First-principles data

SrMgYTaO$_{6}$ in F-43m, cubic, using the BaMgYTaO$_{6}$ cell parameters; r²SCAN; electron effective mass m* 0.93 m_0
ordered GeTe$_{0.5}$S$_{1.5}$ in C2, monoclinic, [010] axis strained uniaxially by +1%; AM05; electron effective mass m* 0.88 m_0
Ga3BP4 in I-42m; MVS; electron effective mass m* 0.35 m_0
rubidium cesium niobium oxide Rb$_{2}$CsNbO$_{4}$ in I-42m, tetragonal; PBEsol; electron effective mass m* 0.53 m_0
ordered Sn$_{2}$Si$_{2}$H$_{3}$Cl$_{5}$ in P-1, triclinic; LDA (remark: doubtful); electron effective mass m* 1.41 m_0
CH7Ga3O in P-1, -3.6% biaxial strain in the (010) plane; HSE06+D3(BJ) (remark: doubtful); electron effective mass m* 1.02 m_0
IrSbTe in P2$_{1}$3, cubic; HSE06 (remark: doubtful: two programs disagree under PBEsol); electron effective mass m* 0.84 m_0
LuBiC$_{3}$N$_{6}$ in R3, rhombohedral, under biaxial strain of -2% in the (0001) plane; HLE16; electron effective mass m* 1.17 m_0
Sc4Se3Te3 in R-3m, +0.75% biaxial strain in the (0001) plane; r²SCAN+D3(BJ); electron effective mass m* 0.63 m_0
beryllium cadmium telluride BeCd$_{5}$Te$_{6}$ in P3m1, trigonal, under biaxial strain of +2.4% in the (11-20) plane; TASK; electron effective mass m* 0.15 m_0
calcium bismuth niobium oxide Ca$_{2}$BiNbO$_{6}$ in C2/m, monoclinic, -3% uniaxial deformation along [010], cell otherwise fixed; mBEEF (remark: doubtful); electron effective mass m* 0.48 m_0
hafnium germanate (HfGeO$_{4}$) in I4$_{1}$/amd, tetragonal; r²SCAN; electron effective mass m* 0.47 m_0